## Ag2ZnSiSe4 [I-4], at 300 K
DFT-r2SCAN results
frequency at 50% cumulative lattice thermal conductivity: 32 cm-1
frequency at 90% cumulative lattice thermal conductivity: 105 cm-1

## Al2GaN3 [Cc], 300 K
DFT-r2SCAN results
a-axis lattice thermal conductivity: 100 W/mK
b-axis lattice thermal conductivity: 84 W/mK
LTC along the c-axis: 100 W/mK

## Gd2Mo3O12 [C2/c]
DFT-r2SCAN results
mean on-site interatomic force constant (IFC) for Gd: 186 N/m
mean on-site interatomic force constant (IFC) for Mo: 866 N/m
mean on-site interatomic force constant (IFC) for O: 250 N/m

## SnHgAg2TeS3 [Cm]
r2SCAN+SOC results
remark: The undoped crystal's own electrons and holes change the coefficient by 10 μV/K or more up to 10¹⁹ per cm³ at 300 K, up to 10²⁰ at 600 K and up to 10²⁰ at 900 K, and the second set's often at heavier doping and lower temperature too. Those values, of which some even have their sign reversed, hang on the gap, and on giving electrons and holes the same relaxation time. r2SCAN usually makes a gap too narrow. HSE06 gives these bands a gap of 0.66 eV
smallest eigenvalue of the σ/τ tensor at zero doping and 300 K: 0.12 ×10¹⁸ per Ω m s
smallest eigenvalue of the σ/τ tensor at zero doping and 600 K: 0.89 ×10¹⁸ per Ω m s
smallest eigenvalue of the σ/τ tensor at zero doping and 900 K: 2.1 ×10¹⁸ per Ω m s